According to r2SCAN ΔSCF on r2SCAN+rVV10 geometries, a surface Al atom (bonded to 3 N, and to F of the adsorbate; 0.1 Å below the adsorbate-free surface's top heavy atom) beside intact adsorbed octafluorocyclobutane on bare AlN(10-10) (coverage 1.08 per nm²) (remark: its lab check passed, but had no case like this) has an Al 2p3/2 binding energy shift relative to the substrate peak of 0.90 eV, an initial-state contribution to the Al 2p3/2 core-level shift relative to the substrate peak of 0.69 eV and a final-state term of ΔEB(Al 2p3/2) relative to the substrate peak of 0.21 eV. At the r2SCAN ΔSCF on r2SCAN+rVV10 geometries level, a surface Al atom (bonded to 3 O and 2 Cl; 1.9 Å below the adsorbate-free surface's top heavy atom) beside the adsorbed product of the step O-H* + Zr(NMe2)4 → O-Zr(NMe2)3* + HNMe2 on chlorinated α-Al2O3 (0001), terminal Cl at 5.1 nm⁻², bridging OH at 5.1 nm⁻² (at a coverage of 0.73/nm²) (remark: its lab check passed, but had no case like this; the product may have lower forms) shows an Al 2p3/2 binding energy shift relative to the substrate peak of 0.06 eV, an initial-state contribution to the Al 2p3/2 core-level shift relative to the substrate peak of 0.06 eV and a final-state term of ΔEB(Al 2p3/2) relative to the substrate peak of 0.00 eV. According to RPBE ΔSCF on r2SCAN+rVV10 geometries, an Al atom (in C2H6Al; bonded to 2 C, and to Al of the surface) of the adsorbed product of the step AlMe3 → AlMe2* + Me* on bare Al(111) (coverage 0.91 per nm²) (remark: not checked against measurements; the product may have lower forms) has a core-level Al 2p3/2 binding-energy shift (relative to Al bonded to 3 C in gaseous AlMe3, after adding the adsorbate-free surface's work function) of -2.77 eV.